1. single CuInP₂S₆-type layer of CuInP₂S₆, at -4% biaxial strain, in a form with the mobile ion in the middle plane, moved towards the other metal, on the polar form's lattice: LDA (remark: not checked against measurements) energy measured from the polar state 82.36 meV per 10-atom cell